W replacing Ga in monoclinic gallium oxide (charge +1, spin 1, on the Ga site with 6 O at a mean 2.00 Å, about C1 symmetry, nucleus: Ga with 6 O at 1.92 to 2.08 Å, 3.1 Å from the atom with the most spin) was studied in PBEsol on HSE06 geometries, where its quadrupole coupling eQVzz/h of ⁶⁹Ga equals 10.9 MHz and its net spin on the atom (in its Voronoi cell) equals 0.021 electrons. Within DD-PBE0 on HSE06 geometries, the Fe–Cd complex (Fe_Ga–Cd_Ga) in gallium nitride (charge 0, spin 2, about C1 symmetry, nucleus: Ga with 4 N at 1.93 to 1.98 Å, 3.18 Å from the atom with the most spin) is found to have a quadrupole coupling eQVzz/h of ⁶⁹Ga of 13.3 MHz and a net spin on the atom (in its Voronoi cell) of 0.011 electrons.